- La7Ni3 (P63mc): DFT (r2SCAN) La 5d PDOS per atom integrated over occupied states 2.3, centroid of the occupied La 5d PDOS (E_F = 0) -1.39 eV, La 4f PDOS per atom integrated over occupied states 0.2, centroid of the occupied La 4f PDOS (E_F = 0) -1.26 eV, Ni 3d PDOS per atom integrated over occupied states 8.8, centroid of the occupied Ni 3d PDOS (E_F = 0) -2.06 eV
- HgP₂ (P6₃/mmc): GW (G0W0 from r2SCAN) calculated energy gap 0.76 eV
- TiPtAl (P63/mmc): DFT (r2SCAN) ρλ along the worst axis 23.0 ×10⁻¹⁶ Ω m²
- PbCuAsO₄ (P-1): DFT (r2SCAN) electron effective mass m* 0.77 mₑ